First-principles data

DFT (PBE) run on TiSiO4 (space group P6_3), lattice parameters set to GeSiO4 values finished: orientationally averaged effective hole mass (harmonic average) = 2.190 m₀